crystal	symmetry	case	theory	remark	equilibrium activation energy of diffusion by W vacancies, from its most stable site (W-rich) [eV]	equilibrium activation energy of diffusion by C vacancies, from its most stable site (W-rich) [eV]	equilibrium activation energy of diffusion by W vacancies, from its most stable site (C-rich) [eV]	equilibrium activation energy of diffusion by C vacancies, from its most stable site (C-rich) [eV]
WC	P-6m2	dissolved Cu, rich limits set by the pure elements or spontaneous vacancies, ignoring other compounds	RPBE on r2SCAN geometries	the same calculation in r2SCAN missed its lab check	8.65	5.68	8.24	6.90